trigonal TiSnS<sub>4</sub> [P3m1], V<sub>Ti</sub>[0], vs. pure elements, 24 atoms/cell | MACE-MPA-0+D3(BJ) (machine-learned potential) | formation enthalpy: 7.1 eV
monoclinic LaCu<sub>2</sub>InO<sub>4</sub> [C2/m], N<sub>O</sub> (2-fold site), +2% biaxial strain in the (001) plane (indexed on the ordered cell), 12.5% N doping | DFT (PBE) | total spin magnetic moment of the cell: 1 μ_B | maximum site-projected spin moment: 0.308 μ_B
B1 SrS, (0 0 1) surface, 11.8 Å slab | DFT (PBEsol) (remark: doubtful: it includes the strain energy of another functional's geometry) | specific surface energy: 0.4 J/m2
orthorhombic TiTaSi<sub>4</sub> [Amm2], (0 1 0) surface, 3.5 Å slab | PW91 | work function φ: 4.7 eV
trigonal Mn<sub>2</sub>NiO<sub>3</sub> [P-3m1], Mn<sub>Ni</sub>[0], vs. pure elements, 48 atoms/cell | r2SCAN+rVV10 (remark: doubtful: it includes the strain energy of another functional's geometry) | formation enthalpy: -1.5 eV
rhombohedral Ga<sub>3</sub>P<sub>3</sub>H<sub>2</sub> [R3m] | DFT (LDA) | E<sub>f</sub>: -0.3 eV per atom
nadorite (PbSbO<sub>2</sub>Cl), Ga<sub>Pb</sub>, 1 of 6 replaced | hybrid DFT (HSE06) | computed E<sub>gap</sub> (HOMO-LUMO): 1.651 eV | total spin magnetic moment of the cell: 1 μ_B | maximum site-projected spin moment: 0.200 μ_B
hcp La [P63/mmc], (10-10) surface, 6.3 Å film | DFT (r2SCAN) | work function φ: 3.0 eV [measured: La (α, hexagonal, P63/mmc): work function 3.5 eV]